DFT results

At the r2SCAN+rVV10//rev-vdW-DF2 level, SiH<sub>2</sub>Cl<sub>2</sub>(ads) → SiHCl<sub>2</sub>(ads) + H(ads) on Si-terminated PtSi(011), axes b < a < c, at an Pt precoverage of 17.7 nm⁻² (A = 1.58 nm²) (remark: the same calculation in rev-vdW-DF2 missed its lab check on clean surfaces' barriers; an adsorbed state may be short-lived; it may split as it lands) shows a forward barrier E<sub>a</sub>,fwd, referenced to the adsorbed reactant of 0.03 eV. At the optB88-vdW//rev-vdW-DF2 level, SiBr<sub>4</sub>* → SiBr<sub>3</sub>* + Br* on the Mo/Si-terminated (110) surface of tetragonal MoSi<sub>2</sub> (remark: the same calculation in rev-vdW-DF2 missed its lab check; the barrier may be too low, as DFT didn't follow the whole path) shows a forward barrier E<sub>a</sub>,fwd, referenced to the adsorbed reactant of 0.32 eV and an apparent activation energy relative to the gas-phase reactant of -2.23 eV. According to r2SCAN+rVV10//rev-vdW-DF2, the reaction Ir(CH2CHCHCH2)(Cp)* → Ir(CH2CHCCH2)(Cp)* + H* on Ir(211) (remark: the same calculation in rev-vdW-DF2 missed its lab check; the barrier may be too low, as DFT didn't follow the whole path; DFT didn't follow the whole path) has a forward barrier E<sub>a</sub>,fwd, referenced to the adsorbed reactant of 0.33 eV. According to optB88-vdW//rev-vdW-DF2, the decomposition of surface-bound Ru(CH<sub>2</sub>CHCHCH<sub>2</sub>)(CO)<sub>3</sub> to surface-bound Ru(CH<sub>2</sub>CHCHCH)(CO)<sub>3</sub> and H on Ru(0001) with 7.5 coadsorbed NH per nm² (A = 1.59 nm²) (remark: the same calculation in rev-vdW-DF2 missed its lab check on clean surfaces' barriers; a ligand is bound by another atom than usual; the layer has a lower arrangement that the search missed) has a forward barrier E<sub>a</sub>,fwd, referenced to the adsorbed reactant of 0.59 eV. According to rev-vdW-DF2, the reaction Ru(C6H6)(chd)* → Ru(chd)* + C6H6* on Al-terminated RuAl(100) precovered with 14.9 Al per nm² (1.61 nm² cell, chd: 1,3-cyclohexadiene) (remark: this method missed its lab check on clean surfaces' barriers; the barrier may be too high, as the path starts above the reactants' lowest state; the layer is metastable; DFT didn't follow the whole path) has a forward barrier E<sub>a</sub>,fwd, referenced to the adsorbed reactant of 1.60 eV and an apparent activation energy relative to the gas-phase reactant of 0.77 eV. At the r2SCAN+rVV10//rev-vdW-DF2 level, the splitting of adsorbed H<sub>2</sub> into 2 adsorbed hydrogen atoms on the molybdenum (321) surface carrying 2.7 CH<sub>2</sub>CHCH<sub>2</sub> species per square nanometer (A = 1.11 nm²) (remark: the same calculation in rev-vdW-DF2 missed its lab check on clean surfaces' barriers) shows a forward barrier E<sub>a</sub>,fwd, referenced to the adsorbed reactant of 0.05 eV, a reverse barrier referenced to the products adsorbed separately of 1.41 eV, an apparent activation energy relative to the gas-phase reactant of -0.24 eV and a transition-state energy relative to that on the clean surface, both referenced to the gas phase of 0.32 eV. At the optB88-vdW//rev-vdW-DF2 level, CH<sub>2</sub>C(CH)CH<sub>2</sub>(a) → CH<sub>2</sub>C(C)CH<sub>2</sub>(a) + H(a) on the Al-terminated (10-11) face of Ni<sub>2</sub>Al<sub>3</sub> (remark: the same calculation in rev-vdW-DF2 missed its lab check) shows a forward barrier E<sub>a</sub>,fwd, referenced to the adsorbed reactant of 1.70 eV. According to rev-vdW-DF2, the dissociation of Si<sub>3</sub>H<sub>8</sub>* into SiH<sub>3</sub>SiH<sub>2</sub>* and SiH<sub>3</sub>* on the Si-terminated NiSi<sub>2</sub>(111) slab precovered by PF<sub>3</sub> at 1.7 per nm² (A = 1.15 nm²) (remark: this method missed its lab check on clean surfaces' barriers; only an estimate, as no saddle converged) has a forward barrier E<sub>a</sub>,fwd, referenced to the adsorbed reactant of 0.82 eV and a transition-state energy relative to that on the clean surface, both referenced to the gas phase of -0.10 eV. At the rev-vdW-DF2 level, the dissociation of adsorbed HCOOH into adsorbed COOH and H on Rh(111) with 1.3 preadsorbed Cp ligands per nm² (A = 1.57 nm²) (remark: this method missed its lab check on clean surfaces' barriers) shows a forward barrier E<sub>a</sub>,fwd, referenced to the adsorbed reactant of 0.32 eV and a reverse barrier referenced to the products adsorbed separately of 1.05 eV. At the r2SCAN+rVV10//rev-vdW-DF2 level, SiH<sub>3</sub>Cl* → SiH<sub>2</sub>Cl* + H* on Co/Si-terminated CoSi(100) with 1.9 EtCp/nm² preadsorbed (A = 1.56 nm²) (remark: the same calculation in rev-vdW-DF2 missed its lab check on clean surfaces' barriers; it may split as it lands; the slab's lower magnetic state isn't used) shows a forward barrier E<sub>a</sub>,fwd, referenced to the adsorbed reactant of 0.51 eV. At the r2SCAN+rVV10//rev-vdW-DF2 level, the reaction Ti(N(CH3)2)4* → Ti(CH3NCH2)(N(CH3)2)3* + H* on Si-terminated C54-TiSi2(111) precovered with 3.9 N(CH3)2 per nm² (A = 1.82 nm²) (remark: the same calculation in rev-vdW-DF2 missed its lab check on clean surfaces' barriers; the search may have missed a lower arrangement of the layer) shows a forward barrier E<sub>a</sub>,fwd, referenced to the adsorbed reactant of 1.67 eV and an apparent activation energy relative to the gas-phase reactant of 1.03 eV. At the RPBE//rev-vdW-DF2 level, the reaction HfH(cyclo[CCHCHCHCH])(NH)* → HfH(NH)* + cyclo[CCHCHCHCH]* on Hf/N-terminated HfN(100) (remark: a much lower path may exist) shows a forward barrier E<sub>a</sub>,fwd, referenced to the adsorbed reactant of 2.54 eV. According to rev-vdW-DF2, SiH<sub>2</sub>I<sub>2</sub>(ads) → SiH<sub>2</sub>I(ads) + I(ads) on Si-terminated IrSi(011), axes b < a < c, at an Cl precoverage of 8.9 nm⁻² (A = 1.57 nm²) (remark: this method missed its lab check on clean surfaces' barriers; it may split as it lands; DFT didn't follow the whole path) has a forward barrier E<sub>a</sub>,fwd, referenced to the adsorbed reactant of 0.65 eV. According to optB88-vdW//rev-vdW-DF2, the reaction cyclo[CH(SiI<sub>2</sub>)CHCHCHCH]* → (Cp)* + SiI<sub>2</sub>* on Si/Ti-terminated Ti<sub>5</sub>Si<sub>3</sub>(0001) (remark: the same calculation in rev-vdW-DF2 missed its lab check; the surface itself rearranges; the program warned about an electronic state) has a forward barrier E<sub>a</sub>,fwd, referenced to the adsorbed reactant of 0.95 eV. At the r2SCAN+rVV10//rev-vdW-DF2 level, the reaction TiO(CH3CH(CH3)O)* → Ti(CH3CH(CH3)O)* + O* on N/Ti-terminated TiN(100) (remark: the same calculation in rev-vdW-DF2 missed its lab check) shows a forward barrier E<sub>a</sub>,fwd, referenced to the adsorbed reactant of 2.83 eV. According to rev-vdW-DF2, the reaction SiH<sub>4</sub>* → SiH<sub>3</sub>* + H* on Ru/Si-terminated CsCl-type RuSi(110) precovered with 14.4 Si per nm² (A = 0.97 nm²) (remark: this method missed its lab check on clean surfaces' barriers; the surface itself rearranges) has a forward barrier E<sub>a</sub>,fwd, referenced to the adsorbed reactant of 0.87 eV, a reverse barrier referenced to the products adsorbed separately of 1.34 eV and an apparent activation energy relative to the gas-phase reactant of 0.65 eV. According to rev-vdW-DF2, the reaction Al(CH3CH(CH2)CH3)* → Al* + CH3CH(CH2)CH3* on Al/Cu-terminated η2-CuAl(001) (axes b < c < a) (remark: this method missed its lab check; the barrier may be too low, as DFT didn't follow the whole path) has a forward barrier E<sub>a</sub>,fwd, referenced to the adsorbed reactant of 0.42 eV. At the optB88-vdW//rev-vdW-DF2 level, cleavage of the ring–O bond in cyclo[C(CH<sub>3</sub>)(O)CHCHCHCH]*, giving (MeCp)* and O*, on the (111) face of platinum (remark: the same calculation in rev-vdW-DF2 missed its lab check) shows a forward barrier E<sub>a</sub>,fwd, referenced to the adsorbed reactant of 0.96 eV. At the r2SCAN+rVV10//rev-vdW-DF2 level, Rh(CH<sub>2</sub>CHCH<sub>2</sub>)(CO)<sub>2</sub>* ⟶ Rh(CH<sub>2</sub>CCH<sub>2</sub>)(CO)<sub>2</sub>* + H* on a 20.2 nm⁻² Rh-precovered, Si-terminated RhSi(011) surface (MnP type, b < a < c) (A = 1.58 nm²) (remark: the same calculation in rev-vdW-DF2 missed its lab check on clean surfaces' barriers; an adsorbed state may be short-lived; it may split as it lands; the surface itself rearranges) shows a forward barrier E<sub>a</sub>,fwd, referenced to the adsorbed reactant of 1.06 eV. According to optB88-vdW//rev-vdW-DF2, Mo((CH<sub>3</sub>)<sub>3</sub>CN)2(NH<sub>3</sub>)* → Mo((CH<sub>3</sub>)<sub>3</sub>CN)2(NH<sub>2</sub>)* + H* on Mo/N-terminated β-Mo<sub>2</sub>N(001) (remark: the same calculation in rev-vdW-DF2 missed its lab check; the program warned about an electronic state) has a forward barrier E<sub>a</sub>,fwd, referenced to the adsorbed reactant of 0.98 eV. At the r2SCAN+rVV10//rev-vdW-DF2 level, the reaction AlH3(N(CH3)3)* → AlH2(N(CH3)3)* + H* on Al-terminated θ-CuAl2(001) precovered with 0.5 iPr-amd per nm² (1.83 nm² cell, iPr-amd: N,N'-diisopropylacetamidinate) (remark: the same calculation in rev-vdW-DF2 missed its lab check on clean surfaces' barriers) shows a forward barrier E<sub>a</sub>,fwd, referenced to the adsorbed reactant of 0.70 eV and an apparent activation energy relative to the gas-phase reactant of -1.16 eV. According to optB88-vdW//rev-vdW-DF2, the Rh(CO)<sub>2</sub>* → Rh(CO)* + CO* step on a mixed Al/Rh-terminated RhAl(110) slab carrying 5.9 co-adsorbed Al(CH<sub>3</sub>) per nm² (A = 1.01 nm²) (remark: the same calculation in rev-vdW-DF2 missed its lab check on clean surfaces' barriers; the saddle has no imaginary mode on a rigid slab) has a forward barrier E<sub>a</sub>,fwd, referenced to the adsorbed reactant of 0.60 eV and a transition-state energy relative to that on the clean surface, both referenced to the gas phase of -0.17 eV. According to optB88-vdW//rev-vdW-DF2, the reaction Co(CH3N(CH3)CH2CHN(CH3)CH3)Cl2* → CoCl2* + CH3N(CH3)CH2CHN(CH3)CH3* on Co/Si-terminated CoSi2(110) (remark: the same calculation in rev-vdW-DF2 missed its lab check; the barrier may be too low, as DFT didn't follow the whole path) has a forward barrier E<sub>a</sub>,fwd, referenced to the adsorbed reactant of 0.44 eV. According to rev-vdW-DF2, SiBr<sub>2</sub>I* → SiBrI* + Br* on the Sc/Si-terminated ScSi(010) surface (lattice constants c < a < b) (remark: this method missed its lab check; further bonds break past the saddle) has a forward barrier E<sub>a</sub>,fwd, referenced to the adsorbed reactant of 0.05 eV. According to RPBE//rev-vdW-DF2, the reaction CH2C(CH2)NC* → CH2CCH2* + CN* on Ni-terminated δ-Ni2Si(100) (axes b < a < c) precovered with 8.6 SiCl per nm² (A = 1.05 nm²) (remark: the layer has a lower arrangement that the search missed; the layer rearranges into a higher form than its reference, and a lower one may exist) has a forward barrier E<sub>a</sub>,fwd, referenced to the adsorbed reactant of 2.43 eV. According to RPBE//rev-vdW-DF2, the fragmentation of surface-bound Ni(cyclo[CCHCHCHCH])(NO) into Ni(NO) and cyclo[CCHCHCHCH] adsorbates on aluminum-terminated NiAl(100) (remark: an adsorbate's ring lies on the surface, and has nearly left its metal; a lower path, on which other bonds change too, may exist) has a forward barrier E<sub>a</sub>,fwd, referenced to the adsorbed reactant of 0.80 eV. According to optB88-vdW//rev-vdW-DF2, the Si<sub>3</sub>H<sub>8</sub>* → SiH<sub>3</sub>SiHSiH<sub>3</sub>* + H* step on Si-terminated Mo<sub>3</sub>Si(110) at a PF<sub>3</sub> precoverage of 3.7 nm⁻² (A = 1.35 nm²) (remark: the same calculation in rev-vdW-DF2 missed its lab check on clean surfaces' barriers; the layer rearranges into a higher form than its reference, and a lower one may exist; the barrier may be too high, as the path starts above the reactants' lowest state) has a forward barrier E<sub>a</sub>,fwd, referenced to the adsorbed reactant of 0.93 eV and a reverse barrier referenced to the products adsorbed separately of 1.12 eV. At the RPBE//rev-vdW-DF2 level, the reaction SiH3N(CH3)2* → N(CH3)2* + SiH3* on Si-terminated NbSi2(10-12) precovered with 6.5 Br per nm² (1.53 nm² cell) (remark: the surface itself rearranges; the reactant is unbound in this method, so this means little) shows a forward barrier E<sub>a</sub>,fwd, referenced to the adsorbed reactant of 2.92 eV. According to optB88-vdW//rev-vdW-DF2, SiHBr(a) → SiH(a) + Br(a) on the Si-terminated (110) face of Mo<sub>5</sub>Si<sub>3</sub> (remark: the same calculation in rev-vdW-DF2 missed its lab check) has a forward barrier E<sub>a</sub>,fwd, referenced to the adsorbed reactant of 0.55 eV. At the optB88-vdW//rev-vdW-DF2 level, CH<sub>3</sub>C(CH<sub>2</sub>)NC(CH<sub>2</sub>)NCH(CH<sub>2</sub>)CH<sub>2</sub>(ads) → CH<sub>2</sub>CH(CH<sub>2</sub>)NC(CH<sub>2</sub>)NC(CH<sub>2</sub>)CH<sub>2</sub>(ads) + H(ads) on NiSi(010) (Ni/Si termination, b < a < c) (remark: the same calculation in rev-vdW-DF2 missed its lab check) shows a forward barrier E<sub>a</sub>,fwd, referenced to the adsorbed reactant of 0.75 eV.